HSE06 gives a neutral Sb-on-As antisite (site 1 of 4) in InGa6As4Sb3 (P1) (28-atom cell) a calculated maximum gap around the Fermi energy of 0.571 eV and a calculated energy gap between occupied and unoccupied states of 0.571 eV.
HSE06 gives a neutral Pb interstitial in MgPb2S2Se (No. 139) (30-atom supercell) (remark: doubtful) a calculated maximum gap around the Fermi energy of 0.729 eV.
DSH gives a neutral Mg interstitial in MgAl4O7 (C2/c) (48-atom cell) a calculated maximum gap around the Fermi energy of 4.790 eV and a calculated energy gap between occupied and unoccupied states of 3.792 eV.
r2SCAN predicts that N-site P in antiferroelectric potassium cyanide (1 out of 8) has a calculated maximum gap around the Fermi energy of 3.627 eV and a calculated energy gap between occupied and unoccupied states of 3.627 eV.
optB88-vdW predicts that Ta-site Rh in tantalum pentoxide (No. 65) (1 out of 12) (remark: doubtful) has a calculated maximum gap around the Fermi energy of 0.822 eV. Measurements on undoped Ta2O5 (phase not stated) find a band gap of 4.0 eV.
r2SCAN predicts that cesium strontium fluoride (No. 127) has a calculated maximum gap around the Fermi energy of 7.223 eV and a calculated energy gap between occupied and unoccupied states of 7.223 eV.
HSE06 predicts that Sn-site Ge in Cu2HgSnSSe3 (No. 8) (1 out of 4) has a calculated maximum gap around the Fermi energy of 0.534 eV and a calculated energy gap between occupied and unoccupied states of 0.534 eV.
HSE06 predicts that NbSi26C27 (No. 216) has a calculated maximum gap around the Fermi energy of 2.177 eV and a calculated energy gap between occupied and unoccupied states of 0.000 eV.